HSE06 ΔSCF on r2SCAN geometries gives an O atom (neighbours Ga at 1.89 Å (which has 4 O), In at 2.12 Å (6 O), Zn at 2.17 Å (4 O), In at 2.19 Å (5 O); 2.78 Å from the defect) at an O vacancy (charge 0; the missing O was bonded to 1 In, 1 Ga and 2 Zn; nearest metals In at 1.7 Å, Zn at 1.9 Å, Zn at 2.1 Å, Ga at 2.6 Å and In at 3.3 Å) in amorphous InGaZnO4 (remark: not checked against measurements; a learned potential made the glass) a core-level O 1s binding-energy shift (relative to its element's mean in the defect-free film) of 0.61 eV.